DFT results

When cleavage along the (100) plane of ruthenium monosilicide (Pm-3m) (cut between atomic planes 1.46 Å apart, with Ru outermost on one side and Si on the other) is calculated with r2SCAN meta-GGA (remark: r2SCAN probably overstates the clean faces' magnetism), the traction (at a rigid opening of 1.05 Å) is 31.1 GPa, the traction (at a rigid opening of 1.4 Å) is 22.8 GPa, the traction (at a rigid opening of 1.9 Å) is 12.8 GPa, the traction (at a rigid opening of 2.6 Å) is 6.38 GPa and the traction (at a rigid opening of 3.6 Å) is 2.50 GPa.
When cleavage along the (10-11) plane of silicon(IV) oxide (P3<sub>1</sub>21) (α-quartz structure, a corrugated cut whose sides interlock by 0.76 Å, with O outermost on both sides) is calculated with r2SCAN meta-GGA (remark: the electronic state may change as the cut opens; this cut was chosen for its relaxed work, and a flat one may break fewer bonds; the indices depend on the axes' setting, which may be turned 180° about c from the usual one), the traction (at a rigid opening of 1.05 Å) is 34.9 GPa, the traction (at a rigid opening of 1.4 Å) is 24.4 GPa, the traction (at a rigid opening of 1.9 Å) is 6.66 GPa, the traction (at a rigid opening of 2.6 Å) is 1.78 GPa and the traction (at a rigid opening of 3.6 Å) is 0.52 GPa.